Calculated properties

The (211) surface of Cd4ZnS5 (space group I-4) was studied in DFT (r2SCAN) (remark: may be polar), where its surface formation energy equals 0.7 J m-2. Within DFT (r2SCAN), monoclinic RhAlSi (space group P2₁/m) is found to have an atomic volume of 15 Å³/atom.